{"formula": "MnS", "sg": "P42/mnm", "xc": "DFT (LDA)", "highest spin moment of any atom [μ_B]": 3.629, "expt.": "MnS (α, Fm-3m): ordered moment = 5 μB (for Mn, 4.2 K)"}
{"formula": "In4Te2SeS", "sg": "R3m", "xc": "rVV10", "remark": "without LO-TO splitting", "highest-frequency Γ mode without LO–TO splitting [cm⁻¹]": 214}
{"formula": "IrNi5", "sg": "C2/m", "case": "-1.6% uniaxial strain along [001]", "xc": "PET-OMat-S (machine-learned potential)", "elastic strain energy [meV atom⁻¹]": 2.663, "σ_uniaxial (tensile > 0) [GPa]": -4.736}
{"formula": "AlGa7As2Sb6", "sg": "R3m", "xc": "DFT-r2SCAN", "theoretical density [g/cm^3]": 5.280, "average nearest-neighbor distance [Å]": 2.584, "cell parameter a [Å]": 4.268, "unit-cell parameter c [Å]": 83.47, "average As-site bond length (4 nearest neighbors) [Å]": 2.542}
{"formula": "IrAg2Cl6", "sg": "R-3", "xc": "DFT (LDA)", "density of states within about 0.2 eV of the Fermi energy [states/eV per atom]": 0.843, "GH [GPa]": 12.62, "VRH-averaged elastic modulus E [GPa]": 33.57, "elastic stiffness constant C11 [GPa]": 63.05, "elastic stiffness constant C12 [GPa]": 37.01, "elastic stiffness constant C13 [GPa]": 19.97}
{"formula": "IrYGe2", "sg": "Cmcm", "case": "at p = 3 GPa", "xc": "HSEsol", "density of states within about 0.2 eV of the Fermi energy [states/eV per atom]": 0.333}
{"formula": "Co2MoCrTi4", "sg": "P4/mmm", "xc": "DFT-PBEsol", "elastic stiffness constant C13 [GPa]": 121.4, "elastic stiffness constant C33 [GPa]": 306.4, "elastic stiffness constant C44 [GPa]": 63.98, "highest spin moment of any atom [μ_B]": 0.256, "Poisson's ratio (Voigt–Reuss–Hill average)": 0.344, "longitudinal sound velocity vl (polycrystalline) [km s⁻¹]": 6.208}
{"formula": "wurtz-stannite ZnCu2GeSe4", "case": "(100)-plane biaxial strain: -0.8%", "xc": "r2SCANh", "theoretical E_gap [eV]": 0.86, "expt.": "unstrained ZnCu2GeSe4 (tetragonal): band gap = 1.63 eV"}
{"formula": "Ti6N6TeS2", "sg": "P-31m", "xc": "DFT-HSE06", "density of states within about 0.4 eV of the Fermi energy [states/eV per atom]": 0.064, "GH [GPa]": 82.77, "VRH-averaged elastic modulus E [GPa]": 214.1, "elastic stiffness constant C11 [GPa]": 281.1, "elastic stiffness constant C12 [GPa]": 139.0, "elastic stiffness constant C13 [GPa]": 107.9}
{"formula": "LiCo2SbSe4", "sg": "I-42m", "xc": "WC", "density of states within about 0.2 eV of the Fermi energy [states/eV per atom]": 0.891}
{"formula": "BiCaSe2F", "sg": "P4/nmm", "xc": "DFT-r2SCAN", "volume [Å³/atom]": 23.9}
{"formula": "SiC", "sg": "P3m1", "xc": "PET-OMat-S (machine-learned potential)", "GH [GPa]": 172.0, "VRH-averaged elastic modulus E [GPa]": 396.6, "elastic stiffness constant C11 [GPa]": 471.9, "elastic stiffness constant C12 [GPa]": 85.22, "elastic stiffness constant C13 [GPa]": 23.34, "elastic stiffness constant C33 [GPa]": 506.1, "expt.": "SiC (alpha, P63mc): shear modulus = 192 GPa (293 K); SiC (phase not stated): Young's modulus = 400 GPa (fibre)"}